r2SCAN+rVV10 predicts that Fm-3m Au(111) on Cmcm SrSn(001), fit 4 has a separation work of 1.76 J m⁻², a minimum atom–atom distance between film and substrate of 2.70 Å and a work function difference (Au minus SrSn) of 1.69 eV.

r2SCAN+rVV10 predicts that Fm-3m MgS(100) on F-43m ZnSe(100) has a separation work of 0.435 J m⁻², a minimum atom–atom distance between film and substrate of 2.41 Å and an interfacial dipole of -1.09 eV.